Calculated properties

crystal, space group, measured, theory, remark, linear thermal expansivity normal to the c-axis at 300 K [×10⁻⁶ K⁻¹], linear thermal expansion coefficient parallel to the c axis at 300 K [×10⁻⁶ K⁻¹]
alpha-cristobalite silicon dioxide, "P4₁2₁2, No. 92", "linear thermal expansion coefficient 12.5 10⁻⁶/K (α-cristobalite, 293 to 373 K), linear thermal expansion coefficient 52.7 10⁻⁶/K (low cristobalite, along c, 301 to 491 K)", PBEsol, doubtful, 21.47, 41.23
Al₂NP, "P3m1, No. 156", -, PBEsol, "doubtful: the k-mesh, or the interpolation on it, may be too coarse", 6.319, 1.215